DFT results

formula, system, method, remark, C_Q(⁷¹Ga) [MHz]
InGaZnO4 in the amorphous state, "Ga atom (bonded to 4 O at 1.82 to 1.91 Å), quenched sample no. 7, free of defects", HSE06 on r2SCAN geometries, "such values missed their lab check; a learned potential made the glass; the sign means little, as η is near 1", -16.5